Computed values

r²SCAN predicts that the (001) surface of BaPdAl in P4/nmm has a work function Φ of 2.02 eV. r²SCAN predicts that LiLu2Pd(110) surface in Fm-3m has a work function Φ of 3.43 eV. GGA-PBE gives In5SrY4(110) surface in P4/mmm a work function Φ of 3.47 eV. GGA-PBE predicts that the (0001) surface of AlB2-type BaGa2 in P6/mmm has a work function Φ of 1.54 eV.